DFT results

[HSE06] Na2YCuSe3 in P21/m, #11: magnetic moment per atom = 0.00 μB/atom
[r2SCAN+rVV10] LiSrAgTe2 in P3m1, #156: heat of formation = -1.19 eV/atom
[r²SCAN] Li5HgTl in R3m: heat of formation = -0.28 eV/atom
[PBE0] α-LiAlSiO4 in R3, #146: theoretical band-gap energy = 7.79 eV
[HSE06] NaInTe2 in I4/mcm, #140: magnetic moment per atom = 0.00 μB/atom
[r2SCAN with spin-orbit coupling] CuAlSnSe4 in P222, #16: r2SCAN spin splitting at the valence band maximum = 13 meV, Rashba parameter at the VBM (r2SCAN) = 0.30 eV Å, proportion of spin along one axis at the top of the valence band (r2SCAN meta-GGA) = 61 %, overall single-axis fraction of the VBM spin texture (r2SCAN) = 61 %, r²SCAN spin-splitting energy ΔE at the CBM = 1 meV
[r²SCAN] Li5Ni2H13 in P4/mmm, #123: magnetic moment per atom = 0.00 μB/atom
[PBEsol] YPt2Si2 in P4/nmm, #129: magnetic moment per atom = 0.00 μB/atom
[r²SCAN] sodium magnesium hydride in R-3c, #167: volumetric mass density = 1.51 g/cc, energy relative to the most stable decomposition products = -20 meV per atom, E_coh = 2.25 eV/atom
[PBE] DyPdPtIn in P4/nmm, #129: modulus of elasticity in shear = 24.3 GPa, Young's modulus = 68 GPa
[r²SCAN] Ca3CdPb2 in P4/nmm: volumetric mass density = 6.17 g/cc, energy relative to the most stable decomposition products = 8 meV per atom, E_coh = 2.76 eV/atom, N(E_F) = 0.35 per eV per atom
[HSE06] Pt2ZrS6 in P-31m, #162: theoretical smallest direct band-gap energy E_g,dir = 2.08 eV